Calculated properties

compound, space group, case, method, remark, metastable E(5+/4+) - E_VBM [eV], metastable E_CBM - E(5+/4+) [eV], metastable E(4+/3+) - E_VBM [eV], metastable E_CBM - E(4+/3+) [eV]
monoclinic hafnia, #14, complex formed by a native O interstitial and S replacing O, HSE06, S_O–O_i(+4) has rearranged away from the named sites, 0.05, 5.64, 1.99, 3.69